1. Pt2CuAgGa4 (Pm): MACE-MPA-0 (machine-learned potential) Voigt–Reuss–Hill shear modulus 26.75 GPa, modulus of elasticity (Hill average) 72.85 GPa, ν_VRH 0.362, polycrystalline P-wave velocity 3.438 km/s, polycrystalline shear wave velocity 1.600 km/s, Debye temperature ΘD from the average sound velocity 209.9 K
2. Hf2TiRu (P4/mmm), -1.5% biaxial strain in the (001) plane: PBEsol DOS within ~0.2 eV of EF 1.219 states/eV per atom, mean magnitude of the group velocity on the Fermi surface 3.033 10⁵ m/s, mean in-plane stress σ∥ (positive = tensile) -3.368 GPa
3. C₁₂H₄N₂O₂ (P-1): PBEsol+D3(BJ) (remark: doubtful: it includes the strain energy of another functional's geometry) E_form 0.14 eV per atom
4. C₆H₁₄AuN₄O₁₂ (P-1): vdW-DF-C09 DOS within ~0.4 eV of EF 0.076 states/eV per atom
5. C12H6S6 (C2/c): r2SCAN+D3(BJ) volumetric mass density 1.729 g cm⁻³, mean nearest-neighbour distance 1.320 Å, cell length b 9.916 Å, c-axis lattice parameter 5.520 Å, β angle of the conventional unit cell 92.58 degrees, average S-site bond length (first coordination sphere) 1.743 Å
6. Sc6In2ON (P4/mmm): HSE06 (remark: doubtful: it includes the strain energy of another functional's geometry) E_form -1.39 eV per atom
7. TiNi2Si6 (Immm), -2% biaxial strain in the (010) plane: PBEsol DOS within ~0.2 eV of EF 0.392 states/eV per atom, energy relative to the unstrained structure 7.600 meV atom⁻¹, mean in-plane stress σ∥ (positive = tensile) -4.700 GPa
8. SnPt2SSe5 (P3m1): mBEEF DOS within ~0.2 eV of EF 0.115 states/eV per atom
9. Na₄Cu₂I₅Cl (C2/m): r2SCAN volume 28.7 Å3/atom
10. Ta-V-Ni-Hg compound TaV₂Ni₆Hg₃ (Cmmm): HSE06 Debye temperature ΘD from the average sound velocity 306.6 K
11. Hf2MoSe3Te3 (P3m1): PET-MAD-S 1.6 (machine-learned potential) (remark: doubtful: it includes the strain energy of another functional's geometry) E_form -0.96 eV per atom
12. Pd2Si3 (P63/mmc), on the lattice of Pd2Ge3: MS0 calculated band-gap energy 0.00 eV